An Au atom occupying a Mg lattice site (AuMg) in B1 MgO (q = +1, S = 2/2, without phonon–carrier scattering, n_def = 1×10²⁰ cm⁻³) was studied in PBEsol (partly with r2SCAN force constants) + T-matrix and Boltzmann transport (remark: the same calculation in r2SCAN missed its lab check on dopants that give free carriers; the defect's scattering is probably a little low; leaves out scattering by the defect's spin or reorientation), where its relative lowering of the 300 K lattice thermal conductivity equals 31 % and its additional thermal resistivity at 300 K equals 8.4 m K/kW.
The reaction Si-O + H2O → Si-OH + H-O of one molecule with one Si-O bond in amorphous carbon-doped silicon oxide (SiCOH) with a methyl/Si molar ratio of unity (represented by Si₂₂C₂₂O₃₃H₆₆) (at one 1.65 Å bond picked for a low transition state and for a low product, with the attacked Si bonded to 3 O and 1 C, and the leaving O to 2 Si at an angle of 128° to the bond, in the product) was studied in r2SCAN+rVV10 (remark: the glass is a bond-switching model), where its atoms-in-molecules (AIM) charge on the Si undergoing attack equals 3.14 e, its Bader charge on the leaving O atom equals -1.50 e, its Bader charge of the molecule-derived O equals -1.46 e and its Bader effective charge of the H atom that undergoes transfer equals 0.68 e.
Within r2SCAN+rVV10, a Pca2_1 Hf₀.₅Zr₀.₅O₂ (011) slab in vacuum (8 cation layers) (polar axis ∥ c, alternating Hf/Zr planes, 1 × (O → 2 F) per face per 37 Å², +/− faces from as-cut P) (remark: not checked against measurements; the film left that phase as it relaxed, and what it became depends on the search) is found to have an excess stress per surface in the direction of the 5.25 Å cell edge (positive values tensile) of -1.59 N/m, an excess in-plane normal force per unit width per face perpendicular to the 5.25 Å cell edge (positive in tension) of 0.20 N/m and a magnitude of the excess shear stress per face along the 5.25 Å cell edge of 0.70 N/m.
Within transition-state theory on HSE06-D3(BJ)//r2SCAN+rVV10, the reaction [CH3O3S]* + MoCl5 → Cl* + [CH3O3S]MoCl4 at a full inhibitor layer of methanesulfonic acid (bound by MeSO3H + OH* → CH3SO3* + H2O; 3.6 per nm²) on amorphous Al2O3 with 7.2 OH per nm² (1.11 nm² cell, gas at 10 Pa) (remark: not checked against measurements; from a constrained structure, not a true saddle; in the adsorbed product the ligand only bridges to the surface; one patch of a glass that a learned potential made; the slab has a lower form; the true top may be higher; with estimated vibrations) is found to have a log10(net TOF / s⁻¹) at 250 °C, without competing reactions of -4.8, a log10(net TOF / s⁻¹) at 400 °C, without competing reactions of -4.2 and a log10(net TOF / s⁻¹) at 550 °C, without competing reactions of -3.9.
Within ωB97M-V//ωB97X-D3(BJ), gaseous Ru(PH3) (name: (phosphine)ruthenium) (remark: not checked against measurements; a species has a lower, rearranged form) is found to have an IE_v of 6.50 eV and an adiabatic IE of 6.25 eV.
The removal of one surface atom as Ru(g) on Ru(0001) surface carrying 15.9 adsorbed fluorine atoms per nm², with no termination before adsorption (surface unit cell of 0.76 nm²) was studied in rev-vdW-DF2//r2SCAN+rVV10 (remark: not checked against measurements; an upper bound), where its lowest removal energy found among the sites, with any ligands supplied by the surface equals 7.09 eV.
A C atom (in a molecule with no bond to the surface; bonded to 3 H and C) of intact adsorbed BuPO3H2 on a-SiO₂ (4.1 OH/nm²) (θ = 0.69 nm⁻²) was studied in PBEsol ΔSCF on r2SCAN+rVV10 geometries (remark: its lab check passed, but had no case like this; one small patch, and a learned potential made the glass; the surface is metastable, as it has a lower form), where its carbon 1s ionisation energy referred to the adsorbate-free surface's vacuum level after calibration against a single measured line equals 289.75 eV.
F on O's site in rutile TiO2 (P42/mnm) (charge 0, spin 1/2, about Cs symmetry, nucleus: O with 3 Ti at 1.90 to 2.04 Å, 2.04 Å from the atom with the most spin) was studied in r2SCAN on HSE06 geometries, where its Voronoi spin population of the atom equals 0.009 electrons.